We ran r2SCAN on a Ga atom (bonded to 4 O; 3.48 Å from the defect) at an O vacancy holding one H (charge +1; as H on metal; the missing O was bonded to 1 In and 3 Ga; nearest metals Ga at 2.0 Å, Ga at 2.3 Å, Ga at 2.4 Å, In at 2.5 Å and Ga at 3.7 Å) in InGaZnO₄ with an amorphous structure (remark: not checked against measurements; a learned potential made the glass; without the cell's charged background, about 0.2 eV higher per unit of positive charge; with the core hole its sign may differ) and found that its initial-state Ga 1s core-level binding energy shift relative to the Ga average in the defect-free film is 0.17 eV and its initial-state Ga 1s core-level binding energy shift relative to the same atom in the defect-free structure is 0.00 eV.